According to PET-MAD-S 1.6+D3(BJ) (machine-learned potential), BiSbS2F2 (Pmn21) (remark: doubtful: the cell and its end members may not have kept one structure) has an E_mix (ref. BiSF and SbSF, both Pnma) of 5.712 meV per atom.